DFT results

1. gas-phase reaction Sr(hfac)2 → Sr(hfac) + hfac, hfac: hexafluoroacetylacetonato: PBE0-D3(BJ) d(Sr-O) to the leaving ligand in the reactant 2.392 Å, total WMBO to the leaving ligand 0.26, sum of Bader atomic charges over the leaving ligand in the reactant -0.87 e, electronic dissociation energy to unrelaxed fragments 563 kJ/mol